Calculations on interstitial oxygen near the interface of SiO₂ on (001) Si under a biaxial tension of 1.5% (5.1 Å into amorphous SiO₂ from interface 2, bonded to 1 O + 1 Si at charge 0 and to 2 Si at charge -2) with HSE06 (remark: one site in one model; the defect moves or rebonds away from this site; not converged with the cell's size; its depth differs with its charge; this method missed its lab check) yield an effective correlation energy U (charge -1) of 0.66 eV. With TASK, we obtain for a near-interfacial C atom occupying one Si site in a stack of SiO₂ on the polar planes of 4H-SiC (interface 2, 4H-SiC (0001̄) (C face)/amorphous SiO₂, d = 1.3 Å into the SiO₂, site bonded to 4 O atoms) (remark: one site in one model; the same calculation in HSE06 missed its lab check) an effective correlation energy U (charge +1) of 0.21 eV. With r2SCAN, we obtain for an O interstitial defect near the Al₂O₃–GaN(0001) interface (5.4 Å into the GaN from interface 2, the N face, (000-1), of GaN against Al2O3, bonded to 4 Ga at charge +2, bonded to 2 Ga + 1 N at charge 0) (remark: one site in one model; includes a wider rearrangement of the stack; the defect moves or rebonds away from this site; the same calculation in HSE06 missed its lab check) an effective correlation energy U (charge +1) of 0.29 eV. Calculations on a Ga vacancy near the interface of pseudomorphic Al0.5Ga0.5N on GaN(0001) (6.2 Å into the GaN from interface 1, the Ga face, (0001), of GaN against Al0.5Ga0.5N, at a site bonded to 4 N) with TASK (remark: one site in one model; the same calculation in HSE06 missed its lab check) yield an effective correlation energy U (charge -1) of 0.45 eV and an effective correlation energy U (charge -2) of 0.43 eV. With r2SCAN, we obtain for an O interstitial defect near the HfO₂–GaN(0001) interface (5.4 Å into the GaN from interface 2, the N face, (000-1), of GaN against HfO2, bonded to 4 Ga at charge +2, bonded to 2 Ga + 1 N at charge 0) (remark: one site in one model; includes a wider rearrangement of the stack; the defect moves or rebonds away from this site; the same calculation in HSE06 missed its lab check) an effective correlation energy U (charge +1) of -0.19 eV. Calculations on an H interstitial defect near the Al₂SiO₅–GaN(0001) interface (3.9 Å into GaN, measured from its Ga-face (0001) junction with Al₂SiO₅ (interface 1), N coordination 1 at defect charge +1, Ga coordination 3 at defect charge -1) with r2SCAN (remark: one site in one model; the H stays a proton, with its electrons on the stack's own atoms; its depth differs with its charge; the same calculation in HSE06 missed its lab check) yield an effective correlation energy U (charge 0) of -1.24 eV. With HSE06, we obtain for an Al vacancy near the interface of SiO₂ on the polar faces of Al₀.₂₅Ga₀.₇₅N (5.9 Å from interface 1 toward the Al₀.₂₅Ga₀.₇₅N bulk, metal-polar (0001) Al₀.₂₅Ga₀.₇₅N/SiO₂ boundary, bonds to 4 N) (remark: one site in one model; the defect moves or rebonds away from this site; not converged with the cell's size; an unsure charge correction; a broken-symmetry spin state; this method missed its lab check) an effective correlation energy U (charge +2) of 0.11 eV. With TASK, we obtain for Zn on Hf's site near the interface of amorphous HfO2 on amorphous In3GaZn2O8 (1.7 Å into the amorphous HfO2 from interface 2, at a site bonded to 6 O) (remark: one site in one model; involves a charge at which the stack's own anions bond to each other; not converged with the cell's size; the same calculation in HSE06 missed its lab check) an effective correlation energy U (charge +1) of -0.46 eV and an effective correlation energy U (charge -1) of -0.19 eV. Calculations on interstitial O near the interface of amorphous HfO2 on monolayer WS2 (0.3 Å into the monolayer WS2 from interface 1, bonded to 3 Hf at charge +1, bonded to 3 Hf at charge -2) with r2SCAN+rVV10 (remark: one site in one model; includes a wider rearrangement of the stack; the defect moves or rebonds away from this site; not converged with the cell's size; its depth differs with its charge; the same calculation in HSE06 missed its lab check) yield an effective correlation energy U (charge 0) of 3.09 eV and an effective correlation energy U (charge -1) of -1.84 eV.